Calculated properties

Task: estimate the DD-PBE0 on HSE06 geometries result for Pt on Ga's site in zinc-blende GaP (space group F-43m) (charge +1, spin 1, about Cs symmetry, nucleus: P with 4 Ga at 2.35 to 2.36 Å, 5.96 Å from the atom with the most spin, mean of 2 alike) (remark: the ground state is unsure; the isotropic part lacks core polarization).
Answer: ³¹P Fermi contact hyperfine constant 15.7 MHz and anisotropic part of the ³¹P hyperfine tensor, (A∥ − a_iso)/2 7.55 MHz